1. Ti2IrGa3 in P6_3/mmc: r²SCAN maximum local magnetic moment 0.78 μ_B, net magnetization 0.25 T, magnitude of the spin polarization at the Fermi level 55 %, E(lowest non-FM order) − E(FM) 18 meV per magnetic atom